formula	space group	system	theory	remark	result
a 6-atom Zn cluster on hydroxylated α-Al2O3(0001), with 15.3 bridging OH per nm²	-	lowest heaped or upright form	r²SCAN+rVV10	-	shortest Zn-Zn distance in the cluster 2.44 Å; nearest-neighbour distance to surface O 2.09 Å; qB(cluster) 0.07 e; cluster net spin magnetic moment from Hirshfeld analysis 0.0 Bohr magnetons; metal–support adhesion energy of the whole cluster, with the free cluster held in its adsorbed shape (positive if bound) 1.63 eV
Ge	Fd-3m	ordered alloy with O on 1 of 16 Ge sites, neutral Ge15O cell of symmetry Imm2, in tension along [111], other stresses relaxed	r2SCAN	the cell distorts with no load, and only one orientation of that was followed	tensile stress (true) at 15% extension 11.1 GPa; tensile stress (true) at 17.5% extension 11.4 GPa; tensile stress (true) at 20% extension 11.3 GPa; tensile stress (true) at 22.5% extension 10.3 GPa
the reaction chd* → cyclo[CH2CHCHCHCHCH]* + H* on Ru(0001) precovered with 1.3 PhEt per nm²	-	1.59 nm² cell, PhEt: ethylbenzene, chd: 1,3-cyclohexadiene	harmonic transition-state theory on RPBE//rev-vdW-DF2	may be too fast, as any rise to the separated fragments isn't counted	log10 of the forward rate constant in s⁻¹ at 200 °C 13.0; log10 of the forward rate constant in s⁻¹ at 300 °C 13.1; log10 of the forward rate constant in s⁻¹ at 400 °C 13.1
As vacancy near the heterointerface of Al0.25Ga0.75As grown pseudomorphically on GaAs(001)	-	Al0.25Ga0.75As side of interface 2, d = 7.8 Å, NN = 1 Al + 3 Ga	TASK	one site in one model; a metastable level in HSE06; the same calculation in HSE06 missed its lab check	trap energy ET − EV for the +1/0 transition, with respect to the GaAs valence band 0.59 eV; trap energy ET − EV for the 0/-1 transition, with respect to the GaAs valence band 0.61 eV